Calculated properties

r²SCAN + spin-orbit coupling run on CuNi6Pt5 [Immm, orthorhombic] finished: orbital moment μL of Cu for b-axis magnetisation = -0.009 μB
r²SCAN + spin-orbit coupling run on Fe2K3NaO8 [P-3m1, trigonal] finished: Fe orbital moment for magnetization along [0.03 0.06 1] = -0.012 μB, orbital moment per Fe atom (M ∥ a) = -0.012 μB
r²SCAN + spin-orbit coupling run on Ba4MnP4 [P4_2/nmc, tetragonal] finished: manganese orbital moment m_orb for S ∥ c = -0.005 μB, phosphorus orbital moment m_orb for S ∥ c = -0.002 μB, orbital moment per Mn atom (M ∥ a) = -0.007 μB, orbital moment per P atom (M ∥ a) = -0.003 μB
r²SCAN + spin-orbit coupling run on FeRuSi2 [P4/mmm, tetragonal] finished: iron orbital moment m_orb for S ∥ c = 0.012 μB, ruthenium orbital moment m_orb for S ∥ c = 0.003 μB, orbital moment per Fe atom (M ∥ a) = 0.011 μB, orbital moment per Ru atom (M ∥ a) = 0.002 μB
r²SCAN + spin-orbit coupling run on Fe3Al (triiron aluminide) [R-3m, rhombohedral] finished: iron orbital moment m_orb for S ∥ c = 0.056 μB, aluminum orbital moment m_orb for S ∥ c = -0.003 μB, orbital moment per Fe atom (M ∥ a) = 0.053 μB, orbital moment per Al atom (M ∥ a) = -0.001 μB
r²SCAN + spin-orbit coupling run on B2CoMn2 [Cmmm, orthorhombic] finished: orbital moment per Mn atom (M ∥ a) = 0.011 μB, orbital moment per B atom (M ∥ a) = -0.002 μB, manganese orbital moment m_orb for S ∥ c = 0.016 μB, boron orbital moment m_orb for S ∥ c = -0.002 μB
r²SCAN + spin-orbit coupling run on Hf4MnRu3 [Pmmm, orthorhombic] finished: manganese orbital moment m_orb for S ∥ c = 0.010 μB
r²SCAN + spin-orbit coupling run on TaFeCoPt [Pmmm] finished: orbital moment μL of Co for b-axis magnetisation = 0.002 μB, orbital moment per Fe atom (M ∥ a) = 0.049 μB, orbital moment per Co atom (M ∥ a) = 0.018 μB
r²SCAN + spin-orbit coupling run on Ga2MnTi [P4/mmm, tetragonal] finished: manganese orbital moment m_orb for S ∥ c = 0.016 μB, orbital moment per Mn atom (M ∥ a) = 0.013 μB
r²SCAN + spin-orbit coupling run on F5GeV [C2/c, monoclinic] finished: V orbital moment for magnetization along [1 0 −0.16] = -0.043 μB, V orbital moment for magnetization along [0.38 0 1] = -0.035 μB
r²SCAN + spin-orbit coupling run on Fe2Co4Ge2C [I4/mmm] finished: iron orbital moment m_orb for S ∥ c = 0.049 μB, carbon orbital moment m_orb for S ∥ c = 0.007 μB, orbital moment per Fe atom (M ∥ a) = 0.045 μB
r²SCAN + spin-orbit coupling run on CrRh4 [I4/m, tetragonal] finished: chromium orbital moment m_orb for S ∥ c = 0.015 μB, rhodium orbital moment m_orb for S ∥ c = 0.029 μB, orbital moment per Cr atom (M ∥ a) = 0.018 μB, orbital moment per Rh atom (M ∥ a) = 0.032 μB
r²SCAN + spin-orbit coupling run on Sc5MnCo6 [Immm] finished: orbital moment per Mn atom (M ∥ a) = 0.014 μB, orbital moment μL of Mn for b-axis magnetisation = 0.014 μB
r²SCAN + spin-orbit coupling run on CoCu2S8Ti3 [R-3m, rhombohedral] finished: cobalt orbital moment m_orb for S ∥ c = 0.007 μB, orbital moment per Co atom (M ∥ a) = 0.029 μB
r²SCAN + spin-orbit coupling run on Al3MnTa2 [R-3m, rhombohedral] finished: Mn orbital moment for magnetization along [−0.02 0.02 1] = 0.050 μB, Mn orbital moment for magnetization along [1 −1 0.01] = 0.062 μB
r²SCAN + spin-orbit coupling run on CrIn2S4 [Imma, orthorhombic] finished: orbital moment per Cr atom (M ∥ a) = -0.013 μB